Calculated properties

WAs (Pnma) was studied in DFT-r2SCAN, where its cell volume per atom equals 16.3 Å^3/atom. Within DFT-r2SCAN, the (11-20) surface of CuBe3AlO5 (R3m) is found to have an IP of 4.66 eV.